formula  case  method  remark  electron injection barrier shift (positive = EWF increase) [eV]
H_O in an amorphous HfO₂/amorphous SiO₂ stack between TiN(001) electrodes with 1.7 excess O per nm²  2.1 Å from the electrode's outer plane at interface 2 (with the amorphous SiO₂), at a site bonded to 1 Si + 1 Ti, 8.6×10¹³ per cm²  GGA-PBEsol  one site in one model; only its sign was checked against measurements  -0.12
Si_Ti in a stack of (010)-oriented m-HfO₂ between (001)-oriented TiN electrodes with an O excess of 7.5 nm⁻²  topmost electrode plane facing the oxide at interface 1, 5 N + 1 O ligands, N_s = 9.4×10¹³ cm⁻²  GGA-PBEsol  one site in one model; another form of the defect shifts it differently; only its sign was checked against measurements  -0.05